Simulation summary

## polar orthorhombic (Pca21) ZrO2 with Ga on 6.25% of the cation sites and compensating vacancies on 1.56% of the O sites, (001) film at -3% biaxial strain, one quasi-random Zr30Ga2O63 cell, single domain, axis 1 the long one and 3 along the polarization as counted from fluorite
DFT-PBEsol results
remark: not checked against measurements; functionals disagree widely
piezoelectric tensor element e33: 0.05 C/m²

## Ca/Zr co-substituted wurtzite GaN with cation-site fractions of 8.33% Ca and 8.33% Zr, film orientation (0001), +2% biaxial strain, single quasi-random Ga$_{40}$Ca$_{4}$Zr$_{4}$N$_{48}$ supercell, mono-domain
DFT-PBEsol results
remark: not checked against measurements
piezoelectric tensor element e33: 1.52 C/m²
piezoelectric tensor element e31: -0.30 C/m²
piezoelectric tensor element e15: -0.20 C/m²
effective thin-film piezoelectric coefficient e$_{31}$,f: -0.88 C/m²

## wurtzite Al0.67Sc0.33N with Gd on 8.33% of the cation sites, stress-free, one quasi-random Al28Sc16Gd4N48 cell, single domain
DFT (r2SCAN) results
remark: not checked against measurements
piezoelectric tensor element e33: 2.41 C/m²
piezoelectric tensor element e31: -0.67 C/m²
piezoelectric tensor element e15: -0.28 C/m²
effective thin-film piezoelectric coefficient e$_{31}$,f: -2.18 C/m²

## Hf$_{0.5}$Zr$_{0.5}$O$_{2}$ (polar orthorhombic Pca2₁) doped with Zn on 3.12% of the cation sublattice and charge-balanced by vacancies on 1.56% of O sites, (001) film, +2% biaxial strain, Zr$_{16}$Hf$_{15}$ZnO$_{63}$ SQS cell, single domain, axis 1 = long axis, axis 3 ∥ P (fluorite reference)
DFT (LDA) results
remark: not checked against measurements
piezoelectric tensor element e33: -1.98 C/m²
piezoelectric tensor element e31: -2.10 C/m²
piezoelectric tensor element e32: -1.71 C/m²
piezoelectric tensor element e15: -0.37 C/m²
piezoelectric tensor element e24: 0.57 C/m²

## layered Sr-doped Pca2₁ HfO$_{2}$, Sr on 6.25% of cation sites filling adjacent cation planes ⊥ b in turn, with compensating vacancies on 3.12% of O sites, cell and ions relaxed to zero stress, Hf$_{30}$Sr$_{2}$O$_{62}$ cell, single-domain state, 1 along the long axis, 3 along P measured from the fluorite phase
DFT-PBEsol results
remark: not checked against measurements
piezoelectric tensor element e33: -1.19 C/m²
piezoelectric tensor element e31: -1.71 C/m²
piezoelectric tensor element e32: -1.40 C/m²
piezoelectric tensor element e15: -0.44 C/m²
piezoelectric tensor element e24: 0.45 C/m²

## Hf$_{0.5}$Zr$_{0.5}$O$_{2}$ (polar orthorhombic, No. 29) doped with Y and Ta on 6.25% and 6.25% of the cation sites respectively, (001) film, -2% biaxial strain, Hf$_{14}$Zr$_{14}$Y$_{2}$Ta$_{2}$O$_{64}$ SQS cell, single domain, axis 1 = long axis, axis 3 ∥ P (fluorite reference)
DFT (r2SCAN) results
remark: not checked against measurements
piezoelectric tensor element e33: -0.72 C/m²
piezoelectric tensor element e31: -1.03 C/m²
piezoelectric tensor element e32: -1.61 C/m²
piezoelectric tensor element e15: -0.06 C/m²
piezoelectric tensor element e24: 0.85 C/m²

## HfO$_{2}$ (polar orthorhombic Pca2₁) doped with Nd on 6.25% of the cation sublattice and charge-balanced by vacancies on 1.56% of O sites, (111) film, +2% biaxial strain, Hf$_{30}$Nd$_{2}$O$_{63}$ SQS cell, single domain, axis 1 = long axis, axis 3 ∥ P (fluorite reference)
DFT (LDA) results
remark: not checked against measurements
piezoelectric tensor element e33: -1.50 C/m²
piezoelectric tensor element e31: -1.92 C/m²
piezoelectric tensor element e32: -1.68 C/m²
piezoelectric tensor element e15: -0.28 C/m²
piezoelectric tensor element e24: 0.72 C/m²

## polar orthorhombic (Pca21) ZrO2 with Gd on 3.12% of the cation sites and F on 1.56% of the anion sites, stress-free, one quasi-random Zr31GdO63F cell, single domain, axis 1 the long one and 3 along the polarization as counted from fluorite
DFT-PBEsol results
remark: not checked against measurements
piezoelectric tensor element e33: -1.53 C/m²
piezoelectric tensor element e31: -1.54 C/m²
piezoelectric tensor element e32: -1.77 C/m²
piezoelectric tensor element e15: -0.26 C/m²
piezoelectric tensor element e24: 0.77 C/m²

## wurtzite ZnO with Mg on 25% of the cation sites, with the dopants confined to every second basal plane, stress-free, Zn36Mg12O48 cell, single domain
DFT (r2SCAN) results
remark: not checked against measurements
piezoelectric tensor element e33: 1.35 C/m²
piezoelectric tensor element e31: -0.62 C/m²
piezoelectric tensor element e15: -0.47 C/m²
effective thin-film piezoelectric coefficient e$_{31}$,f: -1.33 C/m²

## wurtzite Al$_{0.75}$Sc$_{0.25}$N with 8.33% B on the cation sublattice, film orientation (0001), -2% biaxial strain, single quasi-random Al$_{32}$Sc$_{12}$B$_{4}$N$_{48}$ supercell, mono-domain
DFT (r2SCAN) results
remark: not checked against measurements
piezoelectric tensor element e33: 1.63 C/m²
piezoelectric tensor element e31: -0.64 C/m²
piezoelectric tensor element e15: -0.42 C/m²
effective thin-film piezoelectric coefficient e$_{31}$,f: -1.33 C/m²

## polar orthorhombic Hf$_{0.5}$Zr$_{0.5}$O$_{2}$ with Ti substituting for 6.25% of the cations, (001) film, +2% biaxial strain, Hf$_{15}$Zr$_{15}$Ti$_{2}$O$_{64}$ SQS cell, single domain, axis 1 = long axis, axis 3 ∥ P (fluorite reference)
DFT (r2SCAN) results
remark: not checked against measurements
piezoelectric tensor element e33: -2.31 C/m²
piezoelectric tensor element e31: -4.25 C/m²
piezoelectric tensor element e32: -2.29 C/m²
piezoelectric tensor element e15: -0.87 C/m²
piezoelectric tensor element e24: 0.46 C/m²

## ZrO$_{2}$ (polar orthorhombic Pca2₁) doped with La on 6.25% of the cation sublattice and charge-balanced by vacancies on 1.56% of O sites, zero external stress, one Zr$_{30}$La$_{2}$O$_{63}$ SQS supercell, one domain, index 1 for the long axis and 3 for the polar axis, pointing along P relative to fluorite
DFT-PBEsol results
remark: not checked against measurements
piezoelectric tensor element e33: -1.58 C/m²
piezoelectric tensor element e31: -1.49 C/m²
piezoelectric tensor element e32: -1.79 C/m²
piezoelectric tensor element e15: -0.28 C/m²
piezoelectric tensor element e24: 0.72 C/m²